Simulation summary

Calculations on a near-interface Si vacancy in SiO2/Si(111) (1.9 Å on the Si side of interface 1, site bonded to 4 Si atoms) with HISS (remark: one site in one model; a metastable level in HSE06; a nearby site is lower; a lower state of another sort isn't counted; the carrier is trapped on other atoms nearby; the same calculation in HSE06 missed its lab check) yield a transition level above valence band of Si (-1/-2) of 1.35 eV.